First-principles data

r2SCAN meta-GGA predicts that orthorhombic SrB2O4 in Pbcn has a B 2p orbital occupancy per atom of 1.1, a boron 2p band centre (filled states only, valence band top at zero) of -4.62 eV, an O 2p orbital occupancy per atom of 5.0 and an oxygen 2p band centre (filled states only, valence band top at zero) of -2.58 eV.
r²SCAN+rVV10 predicts that monoclinic PaCs2I4Cl2 in C2/m has a splitting between the top valence band and the next same-spin band of 1.70 eV and an energy spacing ΔE between the α- and β-spin valence-band tops of 1.73 eV.
HSE06 hybrid DFT gives monoclinic Pu2RbF8 in C2/m a theoretical band gap Eg of 0.25 eV.
HSE06 hybrid DFT gives orthorhombic AgTmSe2 in P212121 (remark: 4f levels left out) a theoretical smallest direct gap of 2.05 eV.
r2SCAN meta-GGA gives tetragonal SnZr5Si2 in I4/mcm an unscreened Drude plasma frequency ħω_p of 2.29 eV, an energy of the lowest-lying plasmon of 16.93 eV, an αs (opaque sample) of 48 %, a visible light transmittance of a 10 nm film of 28 %, a width of the hyperbolic region of 0.00 eV and a mean ε2 over 800–2500 nm (interband only, no Drude term) of 34.
r²SCAN+U+rVV10 predicts that monoclinic CrLi3Na3Br8 in C2/m has a Cr 3d orbital occupancy per atom of 4.6, a chromium 3d band centre (filled states only, valence band top at zero) of -2.11 eV, a Br 4p orbital occupancy per atom of 5.7 and a bromine 4p band centre (filled states only, valence band top at zero) of -3.23 eV.
r2SCAN meta-GGA gives orthorhombic Sc4CCl6 in Pbam a ρλ along the worst axis of 180 ×10⁻¹⁶ Ω m².
r2SCAN meta-GGA predicts that monoclinic Nb4Ta5Ti4 in C2/m has a total magnetic moment per atom of 0.00 μ_B/atom.
r2SCAN meta-GGA predicts that monoclinic TlPtH4 in C2/c has a ρλ along the worst axis of 437 ×10⁻¹⁶ Ω m².
r²SCAN+U predicts that orthorhombic Mn2SrO4 in Pbcm has an electron effective mass for density of states calculations of 2.6 m_0, a conduction band effective density of states Nc at 300 K of 1.1e+20 per cm³, a spacing of the two lowest conduction bands in the spin channel of the CBM of 0.02 eV, an effective hole mass of 9.6 m_0, a hole DOS mass mdh of 16 m_0 and an effective density of states in the valence band at 300 K of 1.6e+21 per cm³.
r2SCAN meta-GGA predicts that rhombohedral IrCo3Ti4 in R-3m has a plasma frequency of 3.47 eV, a vF,rms of 3.07 ×10⁵ m/s, an interconnect figure of merit ρλ of 13.8 ×10⁻¹⁶ Ω m², a lowest Drude plasma frequency of 3.43 eV, a maximum plasma energy ħω_p of 3.56 eV and a ρ × λ (best axis) of 13.5 ×10⁻¹⁶ Ω m².
r²SCAN+U predicts that MnZr4(PO4)6 in R-3 has an elastic tensor component C11 of 194 GPa, an elastic tensor component C12 of 93.2 GPa, an elastic tensor component C13 of 62.6 GPa, an elastic tensor component C33 of 119 GPa, an elastic tensor component C44 of 43.3 GPa and an elastic tensor component C14 of -6.3 GPa.
r2SCAN meta-GGA predicts that tetragonal Sn3AuRh4Sr2 in P-4m2 has an E_f of -0.59 eV/atom.
r2SCAN meta-GGA predicts that cubic ZnPtIrSc in F-43m has an atomic volume of 15.3 Å^3/atom.
r2SCAN meta-GGA gives orthorhombic Zn5Ca2Ge in Cmcm a PDOS(EF) of calcium 3d orbitals per eV per atom of Ca of 0.64, a PDOS(EF) of zinc 3d orbitals per eV per atom of Zn of 0.011, a PDOS(EF) of germanium 4s orbitals per eV per atom of Ge of 0.022 and a PDOS(EF) of germanium 4p orbitals per eV per atom of Ge of 0.71.
r2SCAN meta-GGA gives monoclinic CaNF in C2/m a splitting between the top valence band and the next same-spin band of 0.18 eV.
r2SCAN meta-GGA predicts that orthorhombic Pd4SrSi in Pmma has a real dielectric function ε1(633 nm) of -4.7 and an imaginary dielectric function ε2(633 nm) of 19.
HSE06 hybrid DFT predicts that rhombohedral Mn2Cm3Sb3O14 in R-3m has a maximum magnitude of the sphere-integrated Cm moment of 6.44 μ_B and a highest Mn on-site moment magnitude within atom-centered spheres of 4.27 μ_B.
r2SCAN meta-GGA gives tetragonal In4ZnAu in P4/mmm an interband part of Im ε(ω) at a photon energy of 0.5 eV of 95, an interband part of Im ε(ω) at a photon energy of 0.75 eV of 50, an interband part of Im ε(ω) at a photon energy of 1 eV of 32, an interband part of Im ε(ω) at a photon energy of 1.25 eV of 34, an interband part of Im ε(ω) at a photon energy of 1.5 eV of 52 and an interband part of Im ε(ω) at a photon energy of 2 eV of 26.
HSE06 hybrid DFT gives monoclinic Cu2MgP2O8 in C2 a theoretical smallest direct gap of 3.78 eV.
r2SCAN meta-GGA predicts that SrMg2PtZn in I4mm (remark: metallic, and in good metals electrons carry most of the heat) has a κel at 300 K from the Wiedemann–Franz relation of 52 W/m·K, a Pugh's ratio B/G of 2.24, a longitudinal wave velocity of 3.76 km/s, a S-wave velocity VS of 1.99 km/s, a mean acoustic wave velocity of 2.22 km/s, a Debye characteristic temperature of 233 K and a κL,min of 0.53 W/m·K.
r2SCAN meta-GGA predicts that rhombohedral NiMn3Ta2 in R-3m has a maximum integrated spin magnetization within an atomic sphere of 2.93 μ_B.
r2SCAN meta-GGA predicts that BaSi2O4(OH)2·2H2O in P21/c has a Pugh's ratio B/G of 1.86, a longitudinal wave velocity of 5.05 km/s, a S-wave velocity VS of 2.82 km/s, a mean acoustic wave velocity of 3.14 km/s, a Debye characteristic temperature of 430 K and a κL,min of 1.3 W/m·K.
r2SCAN meta-GGA predicts that Mg5Zr in C2/m has a shear modulus μ of 25.4 GPa, a Young's modulus of 64.6 GPa, a Poisson's ratio ν of 0.27, a D_calc of 2.63 g/cc, a hydrostatic bulk modulus of 47.3 GPa and a universal elastic anisotropy index of 3.5.
r²SCAN+rVV10 predicts that ZnSbI in Cmcm has an in-plane conduction-band effective mass of 0.18 m_0, an electron effective mass for density of states calculations of 0.24 m_0, a conduction band effective density of states Nc at 300 K of 3e+18 per cm³, a gap to the next-higher conduction band of 0.21 eV, an effective hole mass of 0.31 m_0 and a hole mass mh along the layers of 0.23 m_0.
r2SCAN meta-GGA gives BaAg6P2 in P4/mmm (remark: metallic, and in good metals electrons carry most of the heat) a Pugh's ratio B/G of 2.64, a longitudinal wave velocity of 3.41 km/s, a S-wave velocity VS of 1.71 km/s, a mean acoustic wave velocity of 1.92 km/s, a Debye characteristic temperature of 209 K and a κL,min of 0.51 W/m·K.
HSE06 hybrid DFT predicts that rhombohedral Bi2BeCs4 in R-3m has a theoretical band gap Eg of 1.26 eV.
HSE06 hybrid DFT gives monoclinic Se2S in C2 a theoretical band gap Eg of 2.04 eV.
r2SCAN meta-GGA gives V3Fe3Al2 in R3m a small-sphere absorption in water over the 400–700 nm range of 7.6 μm²/μm³ and a small-sphere absorption in water over the 700–1350 nm range of 1.8 μm²/μm³.
r²SCAN+rVV10 gives orthorhombic PaAgFrSe3 in Cmcm an E_f of -1.34 eV/atom.
r²SCAN+rVV10 predicts that C13H18N2O in P21 has a Pugh's ratio B/G of 2.28, a longitudinal wave velocity of 3.74 km/s, a S-wave velocity VS of 1.97 km/s, a mean acoustic wave velocity of 2.20 km/s, a Debye characteristic temperature of 321 K and a κL,min of 1.0 W/m·K.
r2SCAN meta-GGA gives tetragonal Fe2NbB2 in I4/mmm a maximum integrated spin magnetization within an atomic sphere of 2.15 μ_B.